CH7B3O (P-1) by rVV10 → lattice constant a 5.524 Å, lattice constant b 5.562 Å, lattice constant c 7.963 Å, density 0.989 g/cm³, mean distance to the nearest neighbour 1.201 Å